First-principles data

With DFT (r2SCAN), we obtain for Li$_{3}$ScNi$_{2}$ (#227) a formation energy of -0.01 eV per atom.
Calculations on BiPt$_{6}$O$_{8}$ (#200) with DFT (r2SCAN) yield a formation energy of -0.61 eV per atom.